Simulation summary

Crystal, Symmetry, System, Functional, Remark, Indium-115 quadrupole coupling constant eQV_zz/h [MHz], η, Integrated spin magnetization in the atom's Voronoi volume [electrons], Spin-up minus spin-down s occupation in the atom's PAW sphere [electrons], Integrated p spin density inside the atomic PAW sphere [electrons]
monoclinic HfO2, P21/c, "In on Hf's site next to In on Hf's site, charge -1, spin 1/2, about C1 symmetry, nucleus: In with 7 O at 2.11 to 2.31 Å, part of the defect, 2.19 Å from the atom with the most spin, mean of 2 alike", HSE06, this charge is never the stable one, 104, 0.46, -0.004, -0.003, -0.004